Computed values

| crystal | symmetry | system | functional | remark | surface energy σ [J/m2] |
|---|---|---|---|---|---|
| Ba4CaTe5 (barium calcium telluride) | R-3m | (11-20) slab, thickness t = 7.2 Å | r2SCAN+SOC | doubtful: it includes the strain energy of another functional's geometry | 0.60 |
| CoAu8 intermetallic | I4/mmm | (100) slab, thickness t = 17.4 Å | r2SCAN meta-GGA | not the ground state; doubtful: the reference from which the result counts may be unsound | 0.97 |
| Zr5MoRh4 intermetallic | P4/mmm | (101) slab, thickness t = 12.9 Å | HSE06 hybrid DFT | doubtful: it includes the strain energy of another functional's geometry | 2.31 |
| platinum disulfide (PtS2) | Fd-3m | (001) slab, thickness t = 7.5 Å | DFT (PBEsol) | - | 0.91 |
| SrNi4Ga2 intermetallic | I4/mcm | (101) slab, thickness t = 7.9 Å | DFT (PBEsol) | - | 1.42 |
| silver antimony sulfide (AgSbS2) | P4mm | (100) slab, thickness t = 8.2 Å | HSE06 hybrid DFT | doubtful: it includes the strain energy of another functional's geometry | 0.15 |
| Ni2AuSn2 | P3m1 | (11-20) surface, 4.3 Å film | r2SCAN meta-GGA | - | 0.98 |
| Sc5Ru4Ga intermetallic | P4/mmm | (101) slab, thickness t = 9.4 Å | MACE-MPA-0 (machine-learned potential) | - | 1.97 |
| Ta5Ru3 intermetallic | P4/mmm | (110) slab, thickness t = 4.5 Å | DFT (PBEsol) | - | 2.61 |
| SrPd2GaSi (strontium palladium gallium silicide) | P4/nmm | (100) slab, thickness t = 6.4 Å | DFT-LDA | doubtful: it includes the strain energy of another functional's geometry | 1.13 |
| Ru2GeSn | P4/mmm | (110) surface, 4.4 Å film | r2SCAN meta-GGA | - | 1.35 |
| Pb3Sn2STe4 | R3m | (11-20) surface, 8.9 Å film | vdW-DF2 | doubtful: it includes the strain energy of another functional's geometry | 0.23 |